## ZrTiCu2 in P4mm, +0.5% biaxial strain in the (001) plane
MACE-MPA-0 (machine-learned potential) results
E<sub>strained</sub> − E<sub>unstrained</sub>: 0.155 meV per atom
direction-averaged in-plane stress σ<sub>ip</sub> (positive for tension): 0.314 GPa

## ordered PbS<sub>0.5</sub>Se<sub>0.5</sub> in R-3m
PBEsol results
ΔH<sub>f</sub>: -0.55 eV per atom

## Fe<sub>2</sub>Ni<sub>9</sub>Pt in P4/mmm
EAM (force field) results
incompressibility: 176 GPa

## BiGa in P4/mmm
SCAN results
remark: doubtful: it relaxed to a cell whose proportions differ from the given one's by over 8%
DOS within ~0.2 eV of E<sub>F</sub>: 0.460 states/eV per atom
avg. Fermi velocity v<sub>F</sub>: 11.91 10⁵ m/s

## Pt2Si3 in P63/mmc, -2.25% biaxial strain in the (0001) plane
revPBE results
DOS within ~0.2 eV of E<sub>F</sub>: 0.306 states/eV per atom
E<sub>strained</sub> − E<sub>unstrained</sub>: 16.39 meV per atom
direction-averaged in-plane stress σ<sub>ip</sub> (positive for tension): -7.231 GPa

## Hg<sub>3</sub>Na in Pm-3m, on the lattice of NaPb3
PBEsol results
avg. NN distance r<sub>NN</sub>: 3.430 Å
average distance from the Hg site to its 12 nearest neighbors: 3.430 Å

## trigonal Te in P3<sub>2</sub>21, +2.4% uniaxial strain along [0001]
r²SCAN results
frequency of the lowest Γ-point optical mode (negative values denote imaginary frequencies): 80.63 1/cm

## Ag<sub>5</sub>Ni<sub>4</sub>Sn<sub>3</sub> in P3m1
PBEsol results
remark: doubtful: the average over energy may be far from the value at the Fermi level itself, and can even change the other way
DOS within ~0.4 eV of E<sub>F</sub>: 0.533 states/eV per atom

## CdMg<sub>5</sub>Te<sub>6</sub> in C2, +1% uniaxial strain along [010]
LDA results
longest center-to-vertex distance in the Cd coordination polyhedron: 2.796 Å
average strain perpendicular to the loading direction: -0.256 %

## ordered Ta<sub>0.4</sub>Nb<sub>0.6</sub>N in P-6m2, -1.2% biaxial strain in the (0001) plane
PBEsol results
DOS within ~0.2 eV of E<sub>F</sub>: 0.078 states/eV per atom
E<sub>strained</sub> − E<sub>unstrained</sub>: 7.996 meV per atom
direction-averaged in-plane stress σ<sub>ip</sub> (positive for tension): -9.953 GPa

## In<sub>2</sub>MgO<sub>4</sub> in Fd-3m, on the lattice of CdIn2O4
HSE06@PBE results
computed energy band gap: 2.98 eV

## Co<sub>2</sub>FeNi in P4/mmm
PBEsol results
ΔH<sub>f</sub>: -0.02 eV per atom